KZnPS4 [P21/m, #11] / r2SCAN+rVV10 shifted to the HSE06 gap / refractive index at 589 nm (along b): 2.08 / refractive index at 589 nm (perpendicular to the ab plane): 2.09 / refractive index at 589 nm (along a): 2.26
Sr3Ga2P4 [C2/c, #15] / r2SCAN shifted to the HSE06 gap / refractive index at 589 nm (at 40° from a): 3.15 / refractive index at 589 nm (at 40° from c): 3.28 / refractive index at 589 nm (along b): 3.41